compound; symmetry; method; result
Cd7Hg16Mg8SrS32; I-42m; HSEsol; "computed band gap with spin-orbit coupling 1.69 eV; density 5.63 g/cm³; energy above competing phases 33 meV/atom"
PZT 75/25 (Pb4Zr3TiO12); Pm; HSE06; "computed band gap with spin-orbit coupling 3.65 eV; density 7.88 g/cm³; energy above competing phases 39 meV/atom"
Ta8SnZn15N24; P1; r2SCANh; "computed band gap with spin-orbit coupling 1.55 eV; density 7.79 g/cm³; energy above competing phases 57 meV/atom"
Hg7Zn24GeS32; Cm; r2SCANh; "computed band gap with spin-orbit coupling 1.70 eV; density 5.03 g/cm³; energy above competing phases 34 meV/atom"
Mo12LuGd7O48; Cm; HSE06; computed band gap with spin-orbit coupling 5.02 eV
Ag7CuB24O40; P1; r2SCANh; "computed band gap with spin-orbit coupling 2.29 eV; density 4.31 g/cm³; energy above competing phases 18 meV/atom"
LuBi3Cu4W8O32; P-1; HSE06; "computed band gap with spin-orbit coupling 2.06 eV; density 7.92 g/cm³; energy above competing phases 26 meV/atom"
Ti7HfCa8O24; I4/m; HSE06; "computed band gap with spin-orbit coupling 3.98 eV; density 4.45 g/cm³; energy above competing phases 30 meV/atom"
Cu7AgGe8O8N8; Cm; r2SCANh; "computed band gap with spin-orbit coupling 2.02 eV; density 5.34 g/cm³; energy above competing phases 101 meV/atom"
W12BeZn11O48; C2; r2SCANh; "computed band gap with spin-orbit coupling 4.22 eV; density 7.89 g/cm³; energy above competing phases 19 meV/atom"
Ca18Ga17AlSe18S27; P3m1; HSE06; computed band gap with spin-orbit coupling 1.89 eV
Nb16SnCa7O32; Cm; r2SCANh; "computed band gap with spin-orbit coupling 1.69 eV; density 5.65 g/cm³; energy above competing phases 34 meV/atom"
Y4In3AlAs8O32; I-42m; B3LYP; "computed band gap with spin-orbit coupling 4.61 eV; density 4.98 g/cm³; energy above competing phases 92 meV/atom"
La12Y11GaO48; Cm; HSE06; computed band gap with spin-orbit coupling 5.10 eV
In32O47Se; C2; r2SCANh; "computed band gap with spin-orbit coupling 1.82 eV; density 7.28 g/cm³; energy above competing phases 51 meV/atom"
Mg26HgSe27; Fm-3m; r2SCANh; "computed band gap with spin-orbit coupling 2.27 eV; density 4.44 g/cm³; energy above competing phases 25 meV/atom"